Simulation summary

| crystal | symmetry | functional | volume [Å³ per atom] |
|---|---|---|---|
| ScGeTe3 | R-3 | r²SCAN+rVV10 | 31.1 |
| BaCo4O8 | R-3m | HSE06 hybrid DFT | 13.0 |